tetragonal NiAg (P4/mmm, No. 123) was studied in DFT (LDA) (remark: doubtful), where its electronic density of states near the Fermi level (within about 0.2 eV) equals 1.237 states/eV per atom and its degree of spin polarisation around E_F equals -43.50 %.
Within DFT-PBE, HfTaC2 (R-3m) (+1.6% uniaxial strain along [1-100]) is found to have an electronic density of states near the Fermi level (within about 0.2 eV) of 0.281 states/eV per atom, an average Fermi velocity of 7.333 10⁵ m/s, an E_strain of 4.395 meV atom⁻¹ and a tension-positive uniaxial stress of 7.426 GPa.
Within DFT-r2SCAN, tetragonal BiRuO₃ (P4mm, No. 99) is found to have an electronic density of states near the Fermi level (within about 0.2 eV) of 0.458 states/eV per atom.
Within PW91, orthorhombic tungsten diphosphide (WP₂) (Cmc2₁, No. 36) is found to have an electronic density of states near the Fermi level (within about 0.2 eV) of 0.174 states/eV per atom.